Computed values

FeNi (P-6m2) by DFT-LDA → DOS near E_F (about ±0.2 eV) 1.148 states/eV per atom, average v_F 2.852 10⁵ m/s, DOS spin polarization near E_F -27.56 %, maximum site-projected spin moment 2.176 Bohr magnetons [observed: Fe0.5Ni0.5 (alloy, Fm-3m): ordered moment = 2.6 μB (for Fe, neutron diffraction and magnetometry)]
C3HfTa2 (P-3m1), (10-10) surface plane, film thickness 5.5 Å by DFT (PBE) → DOS near E_F (about ±0.2 eV) 0.541 states/eV per atom